Simulation summary

Within r2SCAN+rVV10, the (10-14) face of TlYTe2 [R-3m] (outermost layer Te, subsurface TlY) is found to have an outward shift δz of outer Te atoms with respect to mid-slab of 0.03 Å.